Computed values

r2SCAN run on Lu2Ru0.75Ti1.25O7 in Fd-3m, random alloy finished: net spin moment ms = 0.00 Bohr magnetons per atom
r²SCAN with HSE06 band edges run on LiTiF5 in No. 15, aluminum dopant on a titanium site, at the defect's most favorable μ limit (remark: further charges may be stable) finished: charge-state 0 formation energy (EF at the VB maximum) = 0.78 eV, charge-state -1 formation energy (EF at the VB maximum) = 4.20 eV
r²SCAN+SOC run on VBO3 (vanadium borate) in No. 11 finished: orbital moment of V with magnetisation in the [−0.41 0 1] direction = -0.035 μ_B
r2SCAN run on SrAu4Bi in No. 216 finished: Vzz at the Au nucleus = -23.1 ×10²¹ V/m², quadrupole asymmetry parameter for gold = 0.00, size of the Au NMR quadrupolar coupling CQ = 306 MHz, frequency of the uppermost Au NQR line = 153 MHz
r²SCAN+rVV10 run on Rb2AuTaSe4 in Fddd finished: Vzz at the Au nucleus = -13.2 ×10²¹ V/m², quadrupole asymmetry parameter for gold = 0.13
r²SCAN+SOC run on InCrSbO6 in No. 102 finished: magnetocrystalline anisotropy constant = 0.031 MJ/m³, magnetic anisotropy energy (MAE) = 0.020 meV per magnetic atom
r2SCAN run on LaNiGeN in No. 129 finished: E-modulus = 180 GPa
r2SCAN run on GdRuIrSi2 in No. 119, 193Ir Mössbauer resonance finished: Ir Mössbauer ΔEQ = 1.60 mm/s, Vzz at the Ir nucleus = 10.4 ×10²¹ V/m², quadrupole asymmetry parameter for iridium = 0.00